Calculated properties

Compound & Case & Method & Remark & Thermochemical reaction threshold ΔE(0 K) [eV] \\
\hline
gas-phase dissociative electron attachment e⁻ + Te(NH2)(NHtBu) → Te(NHtBu)⁻ + NH2 & - & CCSD(T)//ωB97X-D3(BJ) & not checked against measurements & 0.63 \\
the gas-phase dissociative ionization e⁻ + Mg(EtCp)F → Mg(EtCp)⁺ + F + 2 e⁻ & - & CCSD(T)//ωB97X-D3(BJ) & not checked against measurements & 12.55 \\
electron-impact dissociative ionization of gaseous PtF(acac) to neutral PtF and a rearranged acac⁺ cation, with 2 electrons leaving & acac: acetylacetonato & B2GP-PLYP-D3(BJ)//ωB97X-D3(BJ) & not checked against measurements & 12.26 \\
gas-phase dissociative electron attachment e⁻ + Mo(CO)5(NMe3) → Mo(CO)5⁻ + NMe3 & - & PBE0-D3(BJ)//ωB97X-D3(BJ) & not checked against measurements & -0.70 \\